Calculated properties

Formula & Space group & System & Method & Remark & Result \\
\hline
AuAl2 & Fm-3m & Na solute, rich limits set by the pure elements or spontaneous vacancies, ignoring other compounds & optB86b-vdW on r2SCAN geometries & the same calculation in r2SCAN missed its lab check & equilibrium activation energy for diffusion by the Al vacancy mechanism, relative to its most stable site (Au-rich limit) 1.78 eV; Q (V_Al mechanism, equilibrium, Al-rich, from the most stable site) 2.44 eV \\
PtAl2 & Fm-3m & Hf solute, rich limits set by the pure elements or spontaneous vacancies, ignoring other compounds & PBEsol on r2SCAN geometries & the same calculation in r2SCAN missed its lab check & equilibrium activation energy for diffusion by the Al vacancy mechanism, relative to its most stable site (Pt-rich limit) 2.01 eV; Q (V_Al mechanism, equilibrium, Al-rich, from the most stable site) 3.31 eV \\
NbAl3 & I4/mmm & Bi solute, rich limits set by the pure elements or spontaneous vacancies, ignoring other compounds & RPBE on r2SCAN geometries & the same calculation in r2SCAN missed its lab check & equilibrium activation energy for diffusion by the Al vacancy mechanism, relative to its most stable site (Nb-rich limit) 1.74 eV; Q (V_Al mechanism, equilibrium, Al-rich, from the most stable site) 2.29 eV \\
Al3Sc & Pm-3m & K solute, rich limits set by the pure elements or spontaneous vacancies, ignoring other compounds & DFT (r2SCAN) & this method missed its lab check & Q (V_Al mechanism, equilibrium, Al-rich, from the most stable site) 4.51 eV; equilibrium activation energy for diffusion by the Al vacancy mechanism, relative to its most stable site (Sc-rich limit) 1.77 eV \\
Ru2Al3 & I4/mmm & dissolved W, rich limits set by the pure elements or spontaneous vacancies, ignoring other compounds & optB86b-vdW on r2SCAN geometries & the same calculation in r2SCAN missed its lab check & equilibrium activation energy for diffusion by the Al vacancy mechanism, relative to its most stable site (Ru-rich limit) 3.14 eV; Q (V_Al mechanism, equilibrium, Al-rich, from the most stable site) 4.51 eV \\
CuAl2 & I4/mcm & La solute, rich limits set by the pure elements or spontaneous vacancies, ignoring other compounds & DFT (r2SCAN) & this method missed its lab check; this route is in doubt & equilibrium activation energy for diffusion by the Al vacancy mechanism, relative to its most stable site (Cu-rich limit) 1.69 eV; Q (V_Al mechanism, equilibrium, Al-rich, from the most stable site) 1.93 eV \\
NiAl & Pm-3m & K solute, rich limits set by the pure elements or spontaneous vacancies, ignoring other compounds & DFT (r2SCAN) & this method missed its lab check & equilibrium activation energy for diffusion by the Al vacancy mechanism, relative to its most stable site (Ni-rich limit) 2.56 eV; Q (V_Al mechanism, equilibrium, Al-rich, from the most stable site) 3.74 eV \\
ScAl & Pm-3m & K solute, rich limits set by the pure elements or spontaneous vacancies, ignoring other compounds & DFT (r2SCAN) & this method missed its lab check; this route is in doubt & equilibrium activation energy for diffusion by the Al vacancy mechanism, relative to its most stable site (Sc-rich limit) 3.20 eV; Q (V_Al mechanism, equilibrium, Al-rich, from the most stable site) 6.16 eV \\